DFT results

## (110) B2 caesium hydride surface, 10.9 Å film
r2SCAN results
remark: doubtful: it includes the strain energy of another functional's geometry
surface energy: 0.20 J/m²

## (001) Cu1 Ti2 surface in No. 139, 21.2 Å film
MACE-MPA-0 (machine-learned potential) results
surface energy: 2.22 J/m²

## Pt2GeSi in Pmma, (100) surface, 7.5 Å film
LDA results
E_vac − E_F: 5.22 eV

## magnesium monoxide (MgO) in No. 225, (110) face, 14.9 Å film
r2SCAN results
surface energy: 2.48 J/m²
expt.: MgO (Fm-3m): mean surface energy 1 J/m² (298 K)

## zinc-blende tin monocarbide, N_C, 1 in 16
PBEsol results
remark: doubtful
total spin magnetic moment of the cell: 0.124 Bohr magnetons
maximum local spin moment: 0.010 Bohr magnetons

## (001) orthorhombic palladium monogermanide surface, 12.7 Å film
rev-vdW-DF2 results
remark: doubtful: it includes the strain energy of another functional's geometry
surface energy: 1.43 J/m²

## wurtzite CdSe in P63mc, (10-10) surface, 3.8 Å film
WC results
remark: doubtful: it includes the strain energy of another functional's geometry
surface energy: 0.26 J/m²

## (11-20) Hg1 S2 Zn1 surface in No. 156, 5.9 Å film
PBEsol results
electron affinity χ: 4.16 eV